DFT results

1. HfNi4Al3 (R-3m), Ga substituting for Al (8-fold site), 1 in 12: r2SCAN+rVV10+SOC density of states within about 0.4 eV of the Fermi level 0.498 states/eV per atom
2. CuLaNiY (Amm2, no. 38), (110)-oriented surface, 8.5 Å film: DFT-LDA work function 2.7 eV
3. Ba2HfSe4 (P21/m, no. 11), Lu_{Hf}, 1 in 4: r2SCAN meta-GGA (remark: doubtful) substitution energy 0.9 eV
4. RuCo2NiAl4 (P4/mmm), Pd substituting for Ru, 1 in 4: DFT (PBEsol) substitution energy -0.4 eV